DFT results

[r2SCAN+D3(BJ)] orthorhombic Sn₂Te₃S (space group Fmm2): mean distance from Te to its 2 nearest neighbours = 2.771 Å